Simulation summary

At the PET-MAD-S 1.6 (machine-learned potential) level, InGaPSb (Cm) shows an average volume per atom of 27.3 Å^3/atom.
At the PBE+D3 level, the (11-20) surface of MgHgZnTe3 (P3m1) (4.5 Å film) (remark: doubtful: it includes the strain energy of another functional's geometry) shows a surface formation energy of 0.31 J/m2.
At the PBEsol level, a Ni3Bi4(001) slab (C2/m) (5.4 Å film) shows a work function Φ of 3.96 eV.
At the PBE level, an Au_Pd center in PtPdSi2 (Pmn2_1) (1 in 8) shows a ΔE_sub of 1.60 eV.
At the PBE+D3(BJ) level, an AlB2-type MgB2(11-20) slab (7.7 Å film) shows a density of states within about 0.2 eV of the Fermi energy of 0.332 states/eV per atom.
According to PBEsol, a Ga4AlPAs4(100) slab (Imm2) (6.0 Å film) has an electron affinity of 4.96 eV.
At the RPBE level, an IrPdGe(100) slab (P4/nmm) (7.7 Å film) shows a work function Φ of 4.55 eV.
According to r²SCAN, MoW2O9 (Cmmm) (remark: doubtful) has an electron band mass of 0.26 m₀.
At the PBE level, a 2D sheet of ScSbTe3 (remark: doubtful) shows an ionization potential (IP) of 4.59 eV.
At the LDA level, an As_P^0 center in ordered GaP0.4As0.6 (Cm) (30-atom cell, from the pure elements) (remark: doubtful: it includes the strain energy of another functional's geometry) shows an energy of formation of 0.11 eV.
According to PBE, the (100) surface of SnSi (Pmma) (4.2 Å film, hydrogen-capped) has a centre-to-centre vertical distance between the film's highest and lowest atoms other than hydrogen of 2.132 angstrom and a d_min (non-H atoms only) of 2.347 angstrom.
At the r²SCAN level, a neutral Rb interstitial in RbLuS2 (R-3m) (28-atom cell) shows a largest displacement of a host atom of 0.631 angstrom.
According to PBE, a neutral As-on-Ga antisite (site 2 of 4) in In3Ga4P5As2 (Cm) (28-atom cell, from the pure elements) has an energy of formation of 2.04 eV.
Experiment gives BP (F-43m) a Debye temperature of 985 K. At the PBEsol level, zinc blende BP shows a polycrystalline longitudinal elastic wave velocity vl of 11.36 km s⁻¹, a polycrystalline transverse sound velocity of 7.380 km s⁻¹ and an elastic-constant Debye temperature TD of 1066 K.
At the PBE level, the (010) surface of TiTaAl4 (Amm2) (3.9 Å film) shows a density of states within about 0.2 eV of the Fermi energy of 0.694 states/eV per atom.
According to LDA, the (11-20) surface of CrZnTe2 (R-3m) (5.9 Å film) (remark: not the ground state) has a density of states within about 0.2 eV of the Fermi energy of 0.550 states/eV per atom, a spin polarization ratio near the Fermi energy of 28.81 % and a highest spin magnetic moment among all atomic sites of 3.773 μB.
According to LDA, a TiCo2Mn(110) slab (Fm-3m) (4.0 Å film) has a net spin moment of 0.86 μB per atom.
According to r²SCAN, a V_Ge^0 center (site 1 of 5) in ordered Ge0.625Si0.375 (Cm) (32-atom cell) has an average outward displacement of the defect's nearest neighbors of -0.030 angstrom and a largest displacement of a host atom of 0.351 angstrom.
According to MACE-MPA-0 (machine-learned potential), a V_Ga^0 center in InGa2P3 (Cm) (30-atom cell, from the pure elements) has an energy of formation of 2.65 eV.
At the PBE+D3(BJ) level, a neutral Ta vacancy in TaMoS4 (P-6m2) (24-atom cell) shows an average outward displacement of the defect's nearest neighbors of 0.021 angstrom and a largest displacement of a host atom of 0.069 angstrom.
According to PBE, a sheet of InBr3 (C2/m) (2 layers) has an ionization potential (IP) of 7.20 eV.
At the LAK level, a B_N center (site 3 of 3) in HfZr5N6 (P-6m2) (16.7% B) shows a density of states within about 0.4 eV of the Fermi energy of 0.329 states/eV per atom.
According to PBEsol, a CoCu(11-20) slab (P-6m2) (7.4 Å film) has a mean NN distance of 2.357 angstrom, a slab thickness between the outermost nuclei of 6.125 angstrom and a min. internuclear distance of 2.289 angstrom.
According to LDA, a 2D sheet of Pb2Sn2Se5S (remark: doubtful) has a work function Φ of 5.83 eV.
At the PBE level, the (11-20) surface of Ga3Al2P4As (R3m) (3.9 Å film) shows a surface formation energy of 0.59 J/m2.
According to r2SCAN+rVV10, a 2D sheet of ZrSiTe (P4/nmm) (2 layers) has an energy of cleavage of 0.43 J/m2.
At the PET-MAD-S 1.6 (machine-learned potential) level, Pb4Te3Se (Pm-3m) shows an average volume per atom of 33.8 Å^3/atom.
According to LDA, a neutral Br vacancy in MgSn2Br6 (P-31m) (27-atom cell, from the pure elements) has an energy of formation of 2.80 eV.
According to TASK, SrCaSn2O6 (Fm-3m) has an electron band mass of 0.24 m₀.
At the r²SCAN level, a V_O^0 center (site 8 of 8) in NbWTi2O8 (Cm) (36-atom cell, from the pure elements) shows an energy of formation of 4.84 eV.
At the HSE06@PBE level, a 2D sheet of BiAsSe2Te (R3m) (3 layers) (remark: doubtful) shows an ionization potential (IP) of 5.62 eV.
According to PBE, a V_Sc^0 center in a sheet of Sc2SeTe2 (35-atom cell, from the pure elements) (remark: doubtful) has an energy of formation of 4.24 eV.